Calculated properties

Compound; Symmetry; Method; Remark; ΔE_mix vs. I4/mcm Ta2Co and I4/mcm Ta2Ni [meV per atom]
tetragonal intermetallic Ta8Co3Ni; No. 89; DFT-PBEsol; doubtful: it includes the strain energy of another functional's geometry; -5.627